Simulation summary

At the r2SCAN+rVV10 level, the reaction C4H12NOSi* + H2 → C4H13NOSi + H* at a full inhibitor layer of bis(dimethylamino)dimethylsilane (bound by SiMe2(NMe2)2 + H* → SiC4H12N* + C2H7N; 1.8 per nm²) on amorphous Al2O3 with 7.2 OH per 100 Å² of surface (1.11 nm² supercell) (remark: this method missed its lab check on layers' densities and losses; one patch of a glass that a learned potential made; the slab has a lower form) shows a reaction energy (from the separated reactants to the adsorbed products) of 1.76 eV, a reaction energy (from the separated reactants to the separated products) of 2.37 eV and a desorption energy of the gaseous product of 0.61 eV. At the rev-vdW-DF2//r2SCAN+rVV10 level, the reaction Cl* + MoOCl4 → MoOCl5* (bound by one of its O in the place of that Cl) on chlorinated monoclinic HfO2(-111), with 2.3 terminal Cl and 6.9 bridging Cl per nm² (1.31 nm² cell) (remark: not checked against measurements; includes the strain of a crowded layer) shows a reaction energy (from the separated reactants to the adsorbed products) of -0.01 eV. At the RPBE//rev-vdW-DF2 level, the dissociation of adsorbed CH3NC into adsorbed CH2NC and H on Mo(110) (remark: not checked against measurements) shows a reaction energy (each species adsorbed separately) of 0.19 eV. At the r2SCAN+rVV10//rev-vdW-DF2 level, the reaction Ru(C6H6)(chd)* → Ru(cyclo[CH2CHCHCHCHCH])(C6H6)* + H* on Ru(10-15) (chd: 1,3-cyclohexadiene) (remark: this method puts whole depositions too far uphill) shows a reaction energy (each species adsorbed separately) of -2.15 eV. According to r2SCAN+rVV10//rev-vdW-DF2, Zn(C2H5)* + RhF6* → Zn(C2H5)F* + RhF5* on Rh(111) (remark: this method puts whole depositions too far uphill; the energy of spin polarization is rev-vdW-DF2's; the slab's lower magnetic state isn't used) has a reaction energy (each species adsorbed separately) of -1.80 eV. According to HSE06-D3(BJ)//r2SCAN+rVV10, the etch step (*Ge)2GeCl2 → the surface without it + GeCl2(g) (GeCl2 leaving; once the site has reacted with 1 Cl2) on Ge(100)-(2×1), with one Cl on each dimer atom (1.28 nm² cell) (remark: r2SCAN+rVV10 missed its lab check on desorption; includes the strain of a crowded layer) has a reaction energy (to the separated products) of 1.18 eV and a desorption energy of the gaseous product of 0.46 eV. At the optB88-vdW//rev-vdW-DF2 level, the reaction Ti(NH3)I* → Ti(NH3)* + I* on N/Ti-terminated TiN(100) (remark: this method puts whole depositions too far uphill) shows a reaction energy (each species adsorbed separately) of 1.03 eV. At the optB88-vdW//rev-vdW-DF2 level, the dissociation of adsorbed SiBr2Cl into adsorbed SiBr2 and adsorbed Cl on the Si-terminated (021) surface of C49-TiSi2 (indexed with a < c < b) (remark: not checked against measurements) shows a reaction energy (each species adsorbed separately) of -0.55 eV. According to RPBE//rev-vdW-DF2, the splitting of SiF2N(CH3)2* into N(CH3)2* and SiF2* on the NbSi2(10-12) surface with silicon as the outermost layer (remark: not checked against measurements) has a reaction energy (each species adsorbed separately) of 0.38 eV. According to ωB97M-V//r2SCAN+rVV10, the etch step (*N)SiF3 + PF5(g) → *N(PF4) + SiF4(g) (PF5 breaking the last Si-N back bond; once the site has reacted with 2 HF; the site also has a dative bond) on Si3N4(0001) (β phase) covered by NH2 at 6.0 per nm² and NH at 6.0 per nm² (1.50 nm² surface cell) (remark: not checked against measurements; other bonds change too; the by-product is still bonded; the reference surface relaxed to a lower form) has a reaction energy (from the separated reactants to the adsorbed products, before desorption) of 0.00 eV and a desorption energy of the gaseous product of -0.11 eV. According to HSE06-D3(BJ)//r2SCAN+rVV10, the reaction HfCp(NMe2)3 → Hf(C5H5)(NMe2)2* + NMe2* (opening one of the surface's Si-O bonds; HfCp(NMe2)3 = (cyclopentadienyl)tris(dimethylamido)hafnium) on amorphous SiO2 bearing 4.1 fluorine atoms per square nanometer (1.45 nm² supercell) (remark: not checked against measurements; one patch of a glass that a learned potential made; the slab has a lower form) has a reaction energy (from the separated reactants to the adsorbed products) of -1.73 eV. According to r2SCAN+rVV10, the reaction TiCl4 → TiCl2* + Cl* + Cl* (in which further bonds part too) on W (110), bare (1.13 nm² supercell) (remark: not checked against measurements; other bonds change too) has a reaction energy (from the separated reactants to the adsorbed products, with the surface annealed) of -4.19 eV. According to RPBE//rev-vdW-DF2, SiHCH3* dissociation to SiCH3* + H* over the hexagonal MoSi2(10-11) surface with Si termination (remark: not checked against measurements) has a reaction energy (each species adsorbed separately) of -0.51 eV. At the optB88-vdW//rev-vdW-DF2 level, the reaction HCl* → Cl* + H* on Co/Si-terminated CoSi(100) (remark: not checked against measurements) shows a reaction energy (each species adsorbed separately) of -0.93 eV. At the optB88-vdW//rev-vdW-DF2 level, the reaction Ni(CH2CHCH2)(Cp)* + O* → Ni(CH2CHCH)(Cp)* + OH* on Ni(111) (remark: this method puts whole depositions too far uphill) shows a reaction energy (each species adsorbed separately) of -1.36 eV. According to RPBE//r2SCAN+rVV10, the reaction CH3* + H* → CH4(g) (recombinative desorption) at two bonded surface atoms (Ge-CH3 and Ge-H) on otherwise H-covered Si(110) (1.25 nm² cell) (remark: not checked against measurements) has a reaction energy (to the separated products) of 0.35 eV, a reaction energy (to the adsorbed products, before desorption) of 0.47 eV and a desorption energy of the gaseous product of -0.13 eV. At the r2SCAN+rVV10//rev-vdW-DF2 level, SiH2CH3* → SiHCH3* + H* on the Si-terminated CoSi2(111) surface (remark: not checked against measurements) shows a reaction energy (each species adsorbed separately) of -0.60 eV. According to r2SCAN+rVV10, the reaction Si-N + H2S → Si-SH + H-N of one molecule with one Si-N bond in Si44N62H26 model of a-SiN:H with 20% hydrogen content (3 typical bonds, averaged) (remark: this method missed its lab check on reaction energies; the glass is a bond-switching model; many such bonds gave no path; at some sites the attacked bond doesn't fully break; at some sites it includes a lasting rearrangement of the glass) has a reaction energy (from the free gas and the empty glass, negative if favourable) of 2.10 eV. At the RPBE//rev-vdW-DF2 level, the reaction Al(CH3CH(CH2)CH3)2* + IrF6* → Al(CH3CH(CH2)CH3)2F* + IrF5* on Al/Ir-terminated IrAl(110) (remark: this method puts whole depositions too far uphill; the surface itself rearranges; a bond is so stretched that an adsorbate may be little more than its pieces) shows a reaction energy (each species adsorbed separately) of -3.18 eV. According to rev-vdW-DF2, Si3H8_ad + Cl_ad → SiH3SiH2SiH2_ad + HCl_ad on TiSi(210) (Si-terminated, b < c < a) (remark: not checked against measurements; an adsorbate has partly split) has a reaction energy (each species adsorbed separately) of 0.90 eV. At the rev-vdW-DF2 on r2SCAN+rVV10 geometries level, the reaction Si-CH3 + H2 → Si-H + CH4 of one molecule with one Si-CH3 bond in organosilicate glass (SiCOH) with CH3/Si = 1 (Si22C22O33H66 model) (single site chosen for a low-energy transition state: bond length 1.85 Å, Si under attack with 2 O and 2 C neighbors, departing C with 3 H and 1 Si neighbors and angles to the bond of 111°, 111° and 113°) (remark: the same calculation in r2SCAN+rVV10 missed its lab check on reaction energies; the glass is a bond-switching model) shows a reaction energy (from the free gas and the empty glass, with the by-product removed to the gas, negative if favourable) of -0.02 eV. At the RPBE//rev-vdW-DF2 level, AlFI2* → AlFI* + I* on the Al-terminated Al3Ti(110) surface (remark: this method puts whole depositions too far uphill) shows a reaction energy (each species adsorbed separately) of 0.07 eV. According to optB88-vdW//rev-vdW-DF2, PtO(acac)(ad) → Pt(acac)(ad) + O(ad) on platinum (111) (acac: acetylacetonate) (remark: this method puts whole depositions too far uphill) has a reaction energy (each species adsorbed separately) of -0.06 eV. At the rev-vdW-DF2 level, SiCl3I* ⟶ SiCl3* + I* at the Si-terminated (011) facet of PtSi (lattice constants b < a < c) (remark: not checked against measurements) shows a reaction energy (each species adsorbed separately) of -1.61 eV. According to rev-vdW-DF2, the reaction cyclo[CCCHCHCHCH]* → CHCHCHCHCC* on Si-terminated tetragonal WSi2(112) (remark: not checked against measurements; the surface itself rearranges) has a reaction energy (each species adsorbed separately) of 0.64 eV. According to rev-vdW-DF2, the surface reaction AlCl3I* → AlCl2I* + Cl* on the Al-terminated γ-TiAl(110) surface (remark: this method puts whole depositions too far uphill) has a reaction energy (each species adsorbed separately) of -0.52 eV. At the optB88-vdW//rev-vdW-DF2 level, the reaction Al(CH3)3Cl* + ScCl2* → Al(CH3)2Cl* + Sc(CH3)Cl2* on the Al/Sc-terminated Al3Sc(111) surface (remark: this method puts whole depositions too far uphill; an adsorbate has partly split) shows a reaction energy (each species adsorbed separately) of -0.66 eV. According to rev-vdW-DF2, SiHOC(CH3)(CHC(CH3)(O))* → SiOC(CH3)(CHC(CH3)(O))* + H* on the Si-terminated (011) surface of MnP-type RhSi (b < a < c) (remark: not checked against measurements) has a reaction energy (each species adsorbed separately) of 0.57 eV. At the rev-vdW-DF2 level, the reaction cyclo[CH(SiCl2)CHCHCHCH]* → (Cp)* + SiCl2* on Sc/Si-terminated ScSi(010) (axes c < a < b) (remark: not checked against measurements; the program warned about an electronic state) shows a reaction energy (each species adsorbed separately) of -1.23 eV. According to optB88-vdW//rev-vdW-DF2, the reaction Al(C2H5)(EtCp)* → Al(C2H5)* + (EtCp)* on Al-terminated RuAl(100) (remark: this method puts whole depositions too far uphill) has a reaction energy (each species adsorbed separately) of 0.29 eV. According to RPBE//rev-vdW-DF2, the reaction CH3C(O)CH2O* + O* → CH2C(O)CH2O* + OH* on Cu(111) (remark: not checked against measurements) has a reaction energy (each species adsorbed separately) of 0.38 eV. According to r2SCAN+rVV10, the reaction Si-C + NH3 → Si-NH2 + H-C of one molecule with one Si-C bond in non-crystalline silicon oxycarbide containing 9 atom % C but no H (simulation cell Si42C10O64) (lowest of all such bonds tested) (remark: this method missed its lab check on reaction energies; the glass is a bond-switching model) has a reaction energy (from the free gas and the empty glass, negative if favourable) of -2.02 eV.